We ran r2SCAN meta-GGA on the Cu$_{\mathrm{S}}$[0] defect in orthorhombic HgCuSI (Pna2$_{1}$) (cell size N$_{atoms}$ = 32) and found that its net spin moment of the cell is 1 μB and its largest spin moment on one atom is 0.095 μB.
When the In$_{\mathrm{Mg}}$ defect (site 1 of 2) in high-pressure clinoenstatite (MgSiO$_{3}$) (substitution level 1/12) is calculated with r²SCAN+D3(BJ)-ATM, the net spin moment of the cell is 1 μB and the largest spin moment on one atom is 0.238 μB.
We ran rev-vdW-DF2 on the V$_{\mathrm{Si}}$[0] defect in tetragonal TiSiC$_{2}$ (P-4m2) (cell size N$_{atoms}$ = 32) (remark: doubtful: the moment doesn't fit the electron count, so bands are partly filled on this k-mesh) and found that its net spin moment of the cell is 2.291 μB and its largest spin moment on one atom is 0.175 μB.
When the V$_{\mathrm{Al}}$[0] defect (site 2 of 2) in orthorhombic ordered In$_{1.5}$Al$_{1.5}$BN$_{4}$ (Cmm2) (cell size N$_{atoms}$ = 32) is calculated with DFT-LDA, the net spin moment of the cell is 0.970 μB and the largest spin moment on one atom is 0.333 μB.
We ran optB88-vdW on the Ta$_{\mathrm{In}}$ defect in InSb (substitution level 1/16) (remark: doubtful: the moment doesn't fit the electron count, so bands are partly filled on this k-mesh) and found that its net spin moment of the cell is 1.752 μB and its largest spin moment on one atom is 0.950 μB.
When the Hf$_{\mathrm{Sr}}$ defect in rock-salt SrO (Fm-3m) (substitution level 1/16) is calculated with GGA-PBEsol (remark: doubtful), the net spin moment of the cell is 0.444 μB and the largest spin moment on one atom is 0.010 μB.
When the Ir$_{\mathrm{Cd}}$ defect in tetragonal SnCdCu$_{2}$Te$_{4}$ (I-42m) (substitution level 1/4) is calculated with r2SCAN meta-GGA (remark: doubtful: the moment doesn't fit the electron count, so bands are partly filled on this k-mesh), the net spin moment of the cell is 0.753 μB and the largest spin moment on one atom is 0.272 μB.
We ran BLYP on the N$_{\mathrm{O}}$ defect in ilmenite SnCdO$_{3}$ (R-3) (substitution level 1/24) and found that its net spin moment of the cell is 1 μB and its largest spin moment on one atom is 0.703 μB.
We ran DFT-LDA on the B$_{\mathrm{Si}}$ defect in rhombohedral CrSiTe$_{3}$ (R-3) (substitution level 1/6) (remark: doubtful: the moment doesn't fit the electron count, so bands are partly filled on this k-mesh) and found that its net spin moment of the cell is 17.88 μB and its largest spin moment on one atom is 3.509 μB.
When Zr substituting for Ta in AgTaO3 (R-3c) (1 in 8) is calculated with r2SCAN meta-GGA (remark: doubtful: the moment doesn't fit the electron count, so bands are partly filled on this k-mesh), the net spin moment of the cell is 0.561 μB and the largest spin moment on one atom is 0.037 μB.
We ran r2SCAN meta-GGA on F substituting for O (site 1 of 3) in CaSeO4 (Cmce) (1 in 16) and found that its net spin moment of the cell is 1 μB and its largest spin moment on one atom is 0.195 μB.
When the V$_{\mathrm{Al}}$[0] defect in monoclinic AlGaMgO$_{4}$ (C2/m) (cell size N$_{atoms}$ = 42) is calculated with GGA-PBEsol, the net spin moment of the cell is 3 μB and the largest spin moment on one atom is 0.490 μB.
When the V$_{\mathrm{Ga}}$[0] defect (site 4 of 4) in orthorhombic ordered GaSe$_{0.75}$S$_{0.25}$ (Pmn2$_{1}$) (cell size N$_{atoms}$ = 32) is calculated with PBEsol+D3(BJ) (remark: doubtful), the net spin moment of the cell is 0.000 μB and the largest spin moment on one atom is 0.000 μB.
When Sn substituting for S (site 1 of 2) in Sc2S3 (Fddd) (1 in 24) is calculated with r2SCAN meta-GGA, the net spin moment of the cell is 2 μB and the largest spin moment on one atom is 0.530 μB.
When the Mo$_{\mathrm{Sn}}$ defect in tetragonal SnSr$_{2}$O$_{4}$ (P4$_{2}$/ncm) (substitution level 1/4) is calculated with r2SCAN meta-GGA, the net spin moment of the cell is 2 μB.
We ran DFT-LDA on the Fe$_{\mathrm{Si}}$ defect in monoclinic Si$_{2}$CN$_{4}$ (Pc) (substitution level 1/8) and found that its net spin moment of the cell is 4 μB and its largest spin moment on one atom is 3.163 μB.